Simulation summary

formula	space group	case	theory	remark	ΔE relative to Cm [meV per atom]
6H-SiC	P63mc	started as P63mc	PBEsol	doubtful: it includes the strain energy of another functional's geometry	-608.7
wurtzite SiGe	P63mc	-	SCAN	-	27.06